Computed values

r2SCAN run on Rb2AgLuF6 [I4/m] finished: shear modulus = 7 GPa, Young's modulus = 20 GPa
r2SCAN run on HgZnTe2 [P-4m2] finished: shear modulus = 18 GPa, Young's modulus = 48 GPa
r2SCAN+U run on triclinic Mn8CuY7Te8O48 [No. 1] finished: shear modulus = 62 GPa, Young's modulus = 163 GPa
r2SCAN+rVV10 run on trigonal InGeS3 [No. 162] finished: shear modulus = 19 GPa, Young's modulus = 49 GPa
r2SCAN+rVV10 run on tetragonal Sc4SbTe3 [No. 139] finished: shear modulus = 37 GPa, Young's modulus = 95 GPa
r2SCAN+rVV10 run on orthorhombic BaB4S7 [No. 31] finished: shear modulus = 57 GPa, Young's modulus = 135 GPa
PBEsol run on monoclinic Na2Ti3O7 (sodium trititanate) [No. 11] finished: shear modulus = 44 GPa, Young's modulus = 116 GPa
r2SCAN run on Ta3Si4 [I4/mmm] finished: shear modulus = 135 GPa, Young's modulus = 328 GPa
r2SCAN run on orthorhombic Gd-Ag-In compound Gd2AgIn3 [No. 25] finished: shear modulus = 43 GPa, Young's modulus = 105 GPa
r2SCAN+rVV10 run on tetragonal Ca-Mg compound CaMg12 [No. 139] finished: shear modulus = 25 GPa, Young's modulus = 61 GPa
r2SCAN run on monoclinic Ba2Mg6Si3 (barium magnesium silicide) [No. 12] finished: shear modulus = 20 GPa, Young's modulus = 50 GPa
r2SCAN run on hexagonal Sc3SiN2 [No. 194] finished: shear modulus = 114 GPa, Young's modulus = 274 GPa
r2SCAN run on orthorhombic Gd-Cu-Zn compound GdCuZn2 [No. 63] finished: shear modulus = 32 GPa, Young's modulus = 85 GPa
r2SCAN run on monoclinic ScHf5N5 (scandium hafnium nitride) [No. 12] finished: shear modulus = 143 GPa, Young's modulus = 357 GPa
r2SCAN run on Eu3(BO3)2 [C2/c] finished: shear modulus = 35 GPa, Young's modulus = 91 GPa
r2SCAN run on V6GeAs [Pm-3] finished: shear modulus = 99 GPa, Young's modulus = 256 GPa